r2SCAN run on Pt7Al [Fm-3m] finished: elastic modulus c11 = 332 GPa, elastic modulus c12 = 221 GPa, elastic modulus c44 = 76.3 GPa
r2SCAN run on Ta2Rh6B [Fm-3m, no. 225] finished: Ta-5d N(EF) per eV per Ta atom = 0.13, Rh-4d N(EF) per eV per Rh atom = 0.72, B-2p N(EF) per eV per B atom = 0.057
r2SCAN+rVV10 run on Cs2NaTlAs2 [Ibam, no. 72] finished: electron occupation of the 5p subshell per cesium atom = 5.9, Cs 5p-band center vs. VBM (occupied states) = -9.56 eV, electron occupation of the 6s subshell per thallium atom = 1.3, Tl 6s-band center vs. VBM (occupied states) = -6.18 eV, electron occupation of the 6p subshell per thallium atom = 1.8, electron occupation of the 4s subshell per arsenic atom = 1.7
HSE06 run on BiMo2S2 [P21/m, no. 11] finished: bandgap calculated with spin–orbit coupling (SOC) = 0.00 eV
r2SCAN run on arsenopyrite-type RuSbTe [P21/c, no. 14] finished: density of states effective mass for electrons = 2.4 m_0, electron effective density of states (Nc) at 300 K = 9.3e+19 cm^-3, energy of the next conduction band above the lowest one = 0.43 eV, mh* = 1.0 m_0, density-of-states mass md* for holes = 1.6 m_0, effective DOS Nv (T = 300 K) = 5e+19 cm^-3
r2SCAN+U run on Na2NiAlF7 [Imma] finished: energy offset ΔE to the next same-spin valence band = 0.16 eV
r2SCAN run on PdPtZnGa [F-43m] finished: formation enthalpy = -0.61 eV per atom
r2SCAN+U run on La4CoO8 [C2/c, no. 15] finished: E_VBM − E_VBM(opposite spin) = 0.03 eV, fully spin-polarised energy range at the bottom of the conduction band = 0.18 eV
r2SCAN run on Nb2Ni9Ga [P4/mmm, no. 123] finished: real relative permittivity (n² − k²) at 633 nm = 1.7, ε″(633 nm) = 38
r2SCAN run on Cu2CdGeS4 [I-42m] finished: B/G = 2.60, longitudinal sound velocity = 5.03 km s⁻¹, shear sound velocity = 2.54 km s⁻¹, mean sound velocity vm = 2.85 km s⁻¹, Debye temperature θD = 313 K, κL,min = 0.77 W/m-K
r2SCAN run on YAu3Al7 [R-3c, no. 167] finished: reflectance at a wavelength of 450 nm = 58 %, reflectance at a wavelength of 550 nm = 58 %, reflectance at a wavelength of 633 nm = 59 %, reflectance at a wavelength of 650 nm = 58 %
r2SCAN run on La2Ru2In [Immm, no. 71] finished: wavelength of the dip in reflectivity = 560 nm, dip reflectance = 53 %